Computed values

We ran DFT (r2SCAN) on the rearranged defect that replaces one Ti with B in TiSi$_{2}$ [Cmcm] (remark: not checked against measurements) and found that its defect formation energy relative to the lowest-energy B site at the Ti-rich limit where a native defect becomes spontaneous is 4.25 eV, its defect formation energy relative to the lowest-energy B site at the Si-rich limit where a native defect becomes spontaneous is 0.60 eV and its defect formation energy relative to the lowest-energy B site, with chemical potentials halfway between their extremes is 2.43 eV.